{"formula": "GaN", "case": "substitutional Ru on the Ga site, charge -1, spin 2, about Cs symmetry, nucleus: Ga with 4 N at 1.91 to 1.96 Å, 3.22 Å from the atom with the most spin, mean of 4 alike", "xc": "hybrid DFT (HSE06)", "remark": "the ground state is unsure; the isotropic part lacks core polarization", "⁶⁹Ga A-tensor eigenvalue of least magnitude [MHz]": 11.0, "⁶⁹Ga principal hyperfine coupling constant (second largest in magnitude) [MHz]": 12.6, "largest-magnitude principal value of the ⁶⁹Ga hyperfine tensor [MHz]": 14.4}